Task: estimate the r2SCAN result for NaDyPd6O8 (No. 200).
Answer: nearest-neighbour Pd–O distance 2.04 Å, nearest-neighbour Dy–O distance 2.40 Å and nearest-neighbour Na–O distance 2.58 Å

Task: estimate the r2SCAN+rVV10 result for CsK2InBr4 (No. 10).
Answer: nearest-neighbour K–Br distance 3.23 Å, nearest-neighbour In–Br distance 3.38 Å and nearest-neighbour Cs–Br distance 3.49 Å

Task: estimate the r2SCAN result for Rb2IrO2F4 (No. 12).
Answer: nearest-neighbour Ir–O distance 1.78 Å, nearest-neighbour Ir–F distance 1.96 Å and nearest-neighbour Rb–F distance 2.96 Å

Task: estimate the r2SCAN+rVV10 result for Ba4Tb2Cd3S10 (No. 36).
Answer: nearest-neighbour Cd–S distance 2.43 Å, nearest-neighbour Tb–S distance 2.75 Å and nearest-neighbour Ba–S distance 3.08 Å

Task: estimate the r2SCAN result for ordered Zr0.5Ti0.5As (No. 164).
Answer: nearest-neighbour Ti–As distance 2.56 Å and nearest-neighbour Zr–As distance 2.66 Å

Task: estimate the r2SCAN+rVV10 result for C4H6N2O (No. 43).
Answer: nearest-neighbour H–N distance 1.04 Å, nearest-neighbour C–H distance 1.08 Å, nearest-neighbour C–O distance 1.28 Å and nearest-neighbour C–N distance 1.34 Å

Task: estimate the r2SCAN+U result for Mn2CrF6 (No. 136).
Answer: nearest-neighbour Cr–F distance 2.00 Å and nearest-neighbour Mn–F distance 2.07 Å

Q: What does r2SCAN give for DyCoSi (No. 62)?
A: The nearest-neighbour Co–Si distance is 2.38 Å and the nearest-neighbour Dy–Co distance is 2.81 Å.

Task: estimate the r2SCAN result for La2NiIrZn4 (Amm2).
Answer: nearest-neighbour Ni–Zn distance 2.54 Å, nearest-neighbour Ir–Zn distance 2.62 Å, nearest-neighbour La–Ni distance 2.67 Å and nearest-neighbour La–Ir distance 2.73 Å

Task: estimate the r2SCAN+rVV10 result for ErHBr2 (No. 160).
Answer: nearest-neighbour Er–H distance 2.17 Å and nearest-neighbour Er–Br distance 2.88 Å

Task: estimate the r2SCAN result for Bi3ScCr2O12 (C2/c).
Answer: nearest-neighbour Cr–O distance 1.60 Å, nearest-neighbour Sc–O distance 2.07 Å and nearest-neighbour Bi–O distance 2.13 Å

Task: estimate the r2SCAN+rVV10 result for Na4Sb3AsSe8 (No. 166).
Answer: nearest-neighbour As–Se distance 2.76 Å, nearest-neighbour Sb–Se distance 2.87 Å and nearest-neighbour Na–Se distance 2.96 Å

Q: What does r2SCAN give for TiIr4Zn2Ge (No. 123)?
A: The nearest-neighbour Ir–Ge distance is 2.60 Å, the nearest-neighbour Ir–Zn distance is 2.60 Å and the nearest-neighbour Ti–Ir distance is 2.65 Å.

Task: estimate the r2SCAN result for ZrGa3Al2 (Cmmm).
Answer: nearest-neighbour Ga–Al distance 2.79 Å and nearest-neighbour Zr–Ga distance 2.79 Å

Q: What does r2SCAN give for Sr4Pt2Ga3 (No. 12)?
A: The nearest-neighbour Pt–Ga distance is 2.57 Å and the nearest-neighbour Sr–Pt distance is 3.10 Å.

Task: estimate the r2SCAN result for SrZnIn2Sn (No. 107).
Answer: nearest-neighbour Zn–Sn distance 2.62 Å, nearest-neighbour Zn–In distance 2.75 Å and nearest-neighbour Sr–Sn distance 3.58 Å

Task: estimate the r2SCAN result for Ba2PtRhO6 (No. 12).
Answer: nearest-neighbour Rh–O distance 2.00 Å, nearest-neighbour Pt–O distance 2.02 Å and nearest-neighbour Ba–O distance 2.60 Å

Q: What does r2SCAN give for potassium chlorosulfonate (No. 62)?
A: The nearest-neighbour S–O distance is 1.44 Å, the nearest-neighbour S–Cl distance is 2.14 Å and the nearest-neighbour K–O distance is 2.69 Å.

Q: What does r2SCAN give for Ca2RhPt3Sb4 (No. 115)?
A: The nearest-neighbour Pt–Sb distance is 2.59 Å, the nearest-neighbour Rh–Sb distance is 2.65 Å and the nearest-neighbour Ca–Rh distance is 3.40 Å.

Q: What does r2SCAN give for Hf4CN2 (No. 12)?
A: The nearest-neighbour Hf–N distance is 2.22 Å and the nearest-neighbour Hf–C distance is 2.27 Å.

Q: What does r2SCAN+U give for Tl2UBr2Cl4 (C2/m)?
A: The nearest-neighbour U–Cl distance is 2.62 Å, the nearest-neighbour U–Br distance is 2.82 Å and the nearest-neighbour Tl–Br distance is 3.32 Å.

Q: What does r2SCAN give for Fe4Pd15Pt (No. 123)?
A: The nearest-neighbour Fe–Pd distance is 2.67 Å, the Pd–Pd nearest-neighbor distance is 2.71 Å and the nearest-neighbour Pd–Pt distance is 2.74 Å.

Task: estimate the r2SCAN result for BaRuF6 (No. 2).
Answer: nearest-neighbour Ru–F distance 1.89 Å and nearest-neighbour Ba–F distance 2.78 Å

Q: What does r2SCAN give for ScIrTe (No. 216)?
A: The nearest-neighbour Ir–Te distance is 2.73 Å and the nearest-neighbour Sc–Ir distance is 2.73 Å.

Task: estimate the r2SCAN+rVV10 result for LiTlCa2Cl6 (No. 146).
Answer: nearest-neighbour Li–Cl distance 2.64 Å, nearest-neighbour Ca–Cl distance 2.69 Å and nearest-neighbour Tl–Cl distance 3.03 Å

Q: What does r2SCAN give for CaPt2In7 (No. 139)?
A: The nearest-neighbour Pt–In distance is 2.75 Å, the In–In nearest-neighbor distance is 3.12 Å and the nearest-neighbour Ca–In distance is 3.26 Å.

Q: What does r2SCAN+U give for CrTi2V3(PO4)6 (No. 1)?
A: The nearest-neighbour P–O distance is 1.49 Å, the nearest-neighbour Cr–O distance is 1.92 Å, the nearest-neighbour V–O distance is 1.92 Å and the nearest-neighbour Ti–O distance is 2.04 Å.

Task: estimate the r2SCAN result for LaNi3Ga4 (No. 123).
Answer: Ni–Ni nearest-neighbor distance 2.41 Å, nearest-neighbour Ni–Ga distance 2.44 Å and nearest-neighbour La–Ni distance 3.12 Å

Q: What does r2SCAN+U give for SrCaMn2O6 (No. 26)?
A: The nearest-neighbour Mn–O distance is 1.87 Å, the nearest-neighbour Ca–O distance is 2.37 Å and the nearest-neighbour Sr–O distance is 2.47 Å.

Task: estimate the r2SCAN result for CrON (No. 12).
Answer: N–N nearest-neighbor distance 1.33 Å and nearest-neighbour Cr–O distance 1.95 Å

Task: estimate the r2SCAN result for CaPd2GeSi (P4/nmm).
Answer: nearest-neighbour Pd–Si distance 2.39 Å, nearest-neighbour Pd–Ge distance 2.56 Å and nearest-neighbour Ca–Pd distance 3.17 Å

Task: estimate the r2SCAN result for CaGaAs (No. 62).
Answer: nearest-neighbour Ga–As distance 2.52 Å and nearest-neighbour Ca–As distance 2.97 Å